First-principles data

## the reaction MoO2(acac)2(g) + 2 Si2H6(g) → Mo(s) + 2 CH3C(O)CHCCH2(g) + 4 SiO(g) + 7 H2(g), acac: acetylacetonate
RPBE//rev-vdW-DF2 results
remark: this method missed its lab check, putting depositions too far uphill
reaction energy (electronic): 8.44 eV
ΔG_rxn (200 °C, each gas at 1 bar): 1.00 eV
ΔG_rxn (300 °C, each gas at 1 bar): -0.38 eV
ΔG_rxn (400 °C, each gas at 1 bar): -1.75 eV

## reaction Sc(Me-amd)Cp2(g) + 1/3 Si3H8(g) → ScSi(s) + 2 CpH(g) + C2H4(g) + 2 HCN(g) + 11/6 H2(g), Me-amd: N,N'-dimethylacetamidinate
optB88-vdW//rev-vdW-DF2 results
remark: this method missed its lab check, putting depositions too far uphill
reaction energy (electronic): 6.40 eV
ΔG_rxn (200 °C, each gas at 1 bar): 2.20 eV
ΔG_rxn (300 °C, each gas at 1 bar): 1.43 eV
ΔG_rxn (400 °C, each gas at 1 bar): 0.67 eV

## reaction Pt(acac)2(g) + 3/4 CH3CH(CH3)OH(g) → Pt(s) + 7/4 Hacac(g) + 3/4 CH3C(CH3)O(g) + 3/8 C2H4(g) + 1/2 CO(g), Hacac: acetylacetone (enol), acac: acetylacetonate
rev-vdW-DF2 results
remark: this method missed its lab check, putting depositions too far uphill
reaction energy (electronic): -0.17 eV
ΔG_rxn (200 °C, each gas at 1 bar): -1.77 eV
ΔG_rxn (300 °C, each gas at 1 bar): -2.06 eV
ΔG_rxn (400 °C, each gas at 1 bar): -2.35 eV

## the reaction Ni(dmap)2(g) → Ni(s) + 3 C(s) + CO2(g) + N2(g) + 6 CH4(g), dmap: 1-dimethylamino-2-propoxide
rev-vdW-DF2 results
remark: this method missed its lab check, putting depositions too far uphill
reaction energy (electronic): -3.19 eV
ΔG_rxn (200 °C, each gas at 1 bar): -8.85 eV
ΔG_rxn (300 °C, each gas at 1 bar): -9.89 eV
ΔG_rxn (400 °C, each gas at 1 bar): -10.92 eV

## reaction Ti(C6H6)2(g) + 3/2 SiH3Cl(g) → TiSi(s) + 2 C6H6(g) + 1/2 SiHCl3(g) + 2 H2(g)
optB88-vdW//rev-vdW-DF2 results
remark: this method missed its lab check, putting depositions too far uphill
reaction energy (electronic): -1.62 eV
ΔG_rxn (200 °C, each gas at 1 bar): -2.70 eV
ΔG_rxn (300 °C, each gas at 1 bar): -2.91 eV
ΔG_rxn (400 °C, each gas at 1 bar): -3.13 eV

## reaction Zr(CH3O)(MeCp)2(CH3)(g) + 2 [AlCl3]2(g) + 5/2 H2(g) → ZrAl3(s) + Al(CH3)Cl2(g) + 2 cyclo[C(CH2)CHCHCHCH](g) + CO(g) + 10 HCl(g)
r²SCAN+rVV10//rev-vdW-DF2 results
remark: this method missed its lab check, putting depositions too far uphill
reaction energy (electronic): 19.73 eV
ΔG_rxn (200 °C, each gas at 1 bar): 13.01 eV
ΔG_rxn (300 °C, each gas at 1 bar): 11.77 eV
ΔG_rxn (400 °C, each gas at 1 bar): 10.53 eV

## reaction TaH3Cp2(g) + 3 SiH2Cl2(g) → TaSi2(s) + SiCl2(g) + 5 C2H2(g) + 5/2 H2(g) + 4 HCl(g)
rev-vdW-DF2 results
remark: this method missed its lab check, putting depositions too far uphill
reaction energy (electronic): 14.42 eV
ΔG_rxn (200 °C, each gas at 1 bar): 7.77 eV
ΔG_rxn (300 °C, each gas at 1 bar): 6.53 eV
ΔG_rxn (400 °C, each gas at 1 bar): 5.27 eV

## the reaction 26 TiSi(s) + Ti(N(CH3)2)3Cp(g) → 13 TiSi2(s) + 11 TiC(s) + 3 TiN(s) + 23/2 H2(g)
RPBE//rev-vdW-DF2 results
remark: this method missed its lab check, putting depositions too far uphill
reaction energy (electronic): -3.68 eV
ΔG_rxn (200 °C, each gas at 1 bar): -12.20 eV
ΔG_rxn (300 °C, each gas at 1 bar): -13.40 eV
ΔG_rxn (400 °C, each gas at 1 bar): -14.62 eV

## reaction Cu(hfac)(cod)(g) + 4/3 (CH3)3CNH2(g) → Cu(s) + 11/8 cyclo[CHCHCHCHCHCHCHCH](g) + 4/3 CH3C(CH2)CH3(g) + 2 CO(g) + 2/3 N2(g) + 6 HF(g), cod: 1,5-cyclooctadiene, hfac: hexafluoroacetylacetonate
rev-vdW-DF2 results
remark: this method missed its lab check, putting depositions too far uphill
reaction energy (electronic): 4.14 eV
ΔG_rxn (200 °C, each gas at 1 bar): -3.33 eV
ΔG_rxn (300 °C, each gas at 1 bar): -4.73 eV
ΔG_rxn (400 °C, each gas at 1 bar): -6.13 eV

## the reaction NbH3Cp2(g) + 13/3 SiH2I2(g) → NbSi2(s) + cyclo[CH(SiH3)CHCHCHCH](g) + 5/3 CH3CCH(g) + 4/3 SiI2(g) + 1/2 H2(g) + 6 HI(g)
optB88-vdW//rev-vdW-DF2 results
remark: this method missed its lab check, putting depositions too far uphill
reaction energy (electronic): 7.28 eV
ΔG_rxn (200 °C, each gas at 1 bar): 3.38 eV
ΔG_rxn (300 °C, each gas at 1 bar): 2.63 eV
ΔG_rxn (400 °C, each gas at 1 bar): 1.88 eV

## reaction Mo(C6H6)2(g) + 4 SiH3Cl(g) → MoSi2(s) + C6H6(g) + 2 SiCl2(g) + 3 C2H2(g) + 6 H2(g)
optB88-vdW//rev-vdW-DF2 results
remark: this method missed its lab check, putting depositions too far uphill
reaction energy (electronic): 6.70 eV
ΔG_rxn (200 °C, each gas at 1 bar): 1.53 eV
ΔG_rxn (300 °C, each gas at 1 bar): 0.56 eV
ΔG_rxn (400 °C, each gas at 1 bar): -0.41 eV

## reaction Rh(acac)(cod)(g) → Rh(s) + Hacac(g) + 4 C2H2(g) + 3/2 H2(g), Hacac: acetylacetone (enol), acac: acetylacetonate, cod: 1,5-cyclooctadiene
r²SCAN+rVV10//rev-vdW-DF2 results
remark: this method missed its lab check, putting depositions too far uphill
reaction energy (electronic): 10.51 eV
ΔG_rxn (200 °C, each gas at 1 bar): 5.35 eV
ΔG_rxn (300 °C, each gas at 1 bar): 4.43 eV
ΔG_rxn (400 °C, each gas at 1 bar): 3.51 eV

## the reaction Ir(C2H4)2(acac)(g) + 14 HCOOH(g) → Ir(s) + 23 CO(g) + 29/2 H2(g) + 7 H2O(g), acac: acetylacetonate
r²SCAN+rVV10//rev-vdW-DF2 results
remark: this method missed its lab check, putting depositions too far uphill
reaction energy (electronic): 27.45 eV
ΔG_rxn (200 °C, each gas at 1 bar): 3.41 eV
ΔG_rxn (300 °C, each gas at 1 bar): -0.71 eV
ΔG_rxn (400 °C, each gas at 1 bar): -4.85 eV

## HfCl4(g) + Si3H8(g) → HfSi(s) + 2 SiCl2(g) + 4 H2(g)
RPBE//rev-vdW-DF2 results
remark: this method missed its lab check, putting depositions too far uphill
reaction energy (electronic): 3.61 eV
ΔG_rxn (200 °C, each gas at 1 bar): 1.21 eV
ΔG_rxn (300 °C, each gas at 1 bar): 0.76 eV
ΔG_rxn (400 °C, each gas at 1 bar): 0.31 eV

## the reaction Co(iPr-amd)2(g) + 24 H2O(g) → Co(s) + 12 CO2(g) + 4 HCN(g) + 39 H2(g), iPr-amd: N,N'-diisopropylacetamidinate
r²SCAN+rVV10//rev-vdW-DF2 results
remark: this method missed its lab check, putting depositions too far uphill
reaction energy (electronic): 25.66 eV
ΔG_rxn (200 °C, each gas at 1 bar): 1.15 eV
ΔG_rxn (300 °C, each gas at 1 bar): -2.39 eV
ΔG_rxn (400 °C, each gas at 1 bar): -6.03 eV

## reaction 2 MoF6(g) + 4 (CH3)3CNH2(g) → Mo2N(s) + 4 CH3C(CH2)CH3(g) + 3/2 N2(g) + 12 HF(g)
r²SCAN+rVV10//rev-vdW-DF2 results
remark: this method missed its lab check, putting depositions too far uphill
reaction energy (electronic): 9.03 eV
ΔG_rxn (200 °C, each gas at 1 bar): 0.08 eV
ΔG_rxn (300 °C, each gas at 1 bar): -1.61 eV
ΔG_rxn (400 °C, each gas at 1 bar): -3.30 eV

## reaction Ru(PhEt)(chd)(g) → Ru(s) + PhEt(g) + chd(g), PhEt: ethylbenzene, chd: 1,3-cyclohexadiene
optB88-vdW//rev-vdW-DF2 results
remark: this method missed its lab check, putting depositions too far uphill
reaction energy (electronic): -0.88 eV
ΔG_rxn (200 °C, each gas at 1 bar): -1.83 eV
ΔG_rxn (300 °C, each gas at 1 bar): -2.02 eV
ΔG_rxn (400 °C, each gas at 1 bar): -2.20 eV

## the reaction 5 MoCl4(g) + 32 SiHCl3(g) → Mo5Si3(s) + 29 SiCl4(g) + 16 H2(g)
r²SCAN+rVV10//rev-vdW-DF2 results
remark: this method missed its lab check, putting depositions too far uphill
reaction energy (electronic): -14.88 eV
ΔG_rxn (200 °C, each gas at 1 bar): -16.03 eV
ΔG_rxn (300 °C, each gas at 1 bar): -16.15 eV
ΔG_rxn (400 °C, each gas at 1 bar): -16.29 eV

## the reaction Ni(acac)2(g) + SiH3CH3(g) → NiSi(s) + 2 Hacac(g) + 1/5 CH2CCHCCH(g) + 8/5 H2(g), Hacac: acetylacetone (enol), acac: acetylacetonate
r²SCAN+rVV10//rev-vdW-DF2 results
remark: this method missed its lab check, putting depositions too far uphill
reaction energy (electronic): 0.29 eV
ΔG_rxn (200 °C, each gas at 1 bar): -1.05 eV
ΔG_rxn (300 °C, each gas at 1 bar): -1.29 eV
ΔG_rxn (400 °C, each gas at 1 bar): -1.54 eV

## the reaction Ti(CH3CH(CH3)O)4(g) + 9/2 [AlH(CH3)2]2(g) → Al3Ti(s) + 6 AlH2(CH3)(g) + 4 CH3C(CH3)O(g) + 4 CH3CHCH2(g) + 13/2 H2(g)
optB88-vdW//rev-vdW-DF2 results
remark: this method missed its lab check, putting depositions too far uphill
reaction energy (electronic): 18.05 eV
ΔG_rxn (200 °C, each gas at 1 bar): 6.02 eV
ΔG_rxn (300 °C, each gas at 1 bar): 3.93 eV
ΔG_rxn (400 °C, each gas at 1 bar): 1.87 eV

## reaction of 3 MoI4, 13 SiCl4 and 8 H2, all gaseous, to give solid Mo3Si plus 12 SiCl3I and 16 HCl in the gas phase
optB88-vdW//rev-vdW-DF2 results
remark: this method missed its lab check, putting depositions too far uphill
reaction energy (electronic): 7.86 eV
ΔG_rxn (200 °C, each gas at 1 bar): 4.43 eV
ΔG_rxn (300 °C, each gas at 1 bar): 3.70 eV
ΔG_rxn (400 °C, each gas at 1 bar): 2.99 eV